DFT results

formula, space group, case, observed, theory, theoretical energy gap [eV]
antimony triiodide (SbI3), "P63, No. 173", -, SbI3 (R-3): band gap = 2.3 eV, rev-vdW-DF2, 1.24
wurtzite silicon carbide, -, "at 12 GPa, started as wurtzite", "SiC (2H, P63mc) at ambient pressure: band gap = 3.2 eV", HSE06@PBE, 3.14
Zn2HfSiO6, "R3, No. 146", -, -, PBE0@PBE, 6.18
CdZnGe2O6, "R3, No. 146", -, -, PBEsol, 1.92